First-principles data

According to DFT-LDA, Te-site Br (Br_{Te}) in SnPtS₂Te₂ (P2/m, no. 10) (12.5% Br substitution) has a density of electronic states g(E) within roughly 0.4 eV on either side of the Fermi level of 0.318 states/eV per atom.
At the GGA-PBEsol level, a neutral Ga vacancy defect (Vac_{Ga}) (next to 3 P and 1 Sb) in Ga₂PSb (P3m1, no. 156) (supercell size: 36 atoms) shows a density of electronic states g(E) within roughly 0.4 eV on either side of the Fermi level of 0.190 states/eV per atom.
According to DFT-LDA, Hf₃Zr₂N₅ (C2/m, no. 12) has a density of electronic states g(E) within roughly 0.4 eV on either side of the Fermi level of 0.319 states/eV per atom.
At the r2SCAN meta-GGA level, NbWMo₂S₈ (Pm, no. 6) (remark: doubtful) shows a density of electronic states g(E) within roughly 0.4 eV on either side of the Fermi level of 0.222 states/eV per atom.